First-principles data

Crystal  Symmetry  System  Functional  Remark  Result
Sn2Pb3HgSe6  C2/m  -  DFT-r2SCAN  -  ρ_calc 7.603 g/cm^3; average distance from each atom to its closest neighbor 2.938 Å; lattice parameter along the a axis 7.453 Å; b-axis lattice constant 12.75 Å; lattice parameter c 7.489 Å; lattice parameter β (conventional cell) 109.7 degrees
CdGa4Sb4S  Cm  -  PET-OMAD-S (machine-learned potential)  -  cell volume per atom 27.8 Å3/atom
PbBi2S4  R-3m  -  HISS+SOC  -  calculated direct gap Eg,dir 0.850 eV; directionally averaged hole effective mass (harmonic mean) 0.546 m0
BaCo6As4  I4/mmm  (101) face, thickness t = 3.7 Å  DFT-PBEsol  doubtful  calculated energy band gap 0.00 eV